First-principles data

| Compound | Space group | System | Theory | Remark | Result | experiment |
|---|---|---|---|---|---|---|
| BiGaPAs | P3m1 | - | DFT (PBE) | - | average volume per atom 29 Å³/atom | - |
| YbMg2Bi2 | #164 | (0001) biaxial strain, ε = -2.4% | SevenNet-0 (machine-learned potential) | - | strain-induced change in total energy 4.522 meV atom⁻¹; mean biaxial stress (tension positive) -1.046 GPa | - |
| high quartz (SiO2) | - | - | DFT (LDA) | doubtful: it includes the strain energy of another functional's geometry | E_f -3.0 eV atom⁻¹ | SiO2 (phase not stated): formation enthalpy -910.9 kJ/mol (298.15 K, solid) |
| ordered TiS1.4Se0.6 | #156 | in the Hf5S7Se3 lattice | PBE+D3(BJ) | - | nearest-neighbor distance averaged over all atoms 2.506 angstrom; avg. NN distance at the Ti site (6 neighbors) 2.512 angstrom | - |
| Al3BN4 | #215 | - | GW (G₀W₀@PBE) | - | computed energy gap 4.6 eV | - |
| InGaAlN3 | #8 | shear strain of +3.38% between the [001] and [010] directions | DFT (PBE) | - | nearest-neighbor distance averaged over all atoms 1.955 angstrom; min. In–1NN distance 2.106 angstrom; maximum first-shell bond length around indium 2.176 angstrom | - |
| AgCu2Al | #216 | - | PET-MAD-S 1.6 (machine-learned potential) | - | average volume per atom 14 Å³/atom | - |
| NaCl-type ScP | - | - | DFT (r2SCAN) | - | bulk elastic modulus 103 GPa | - |